Simulation summary

potassium gallium germanide (KGaGe) [P6$_3$/mmc, no. 194]
functional: PBEsol
remark: doubtful: the gap is so narrow that the bands may be inverted
electron effective mass: 0.32 m_0

Sn5SSe2Te2 [R3m]
functional: AM05
remark: doubtful: the gap is so narrow that the bands may be inverted
electron effective mass: 0.12 m_0

Zn$_2$GeSiN$_4$ [I-4, no. 82]
functional: EV93
electron effective mass: 0.26 m_0

K$_2$Fr$_4$IBr$_5$ [Cm, no. 8]
functional: PBEsol
electron effective mass: 0.33 m_0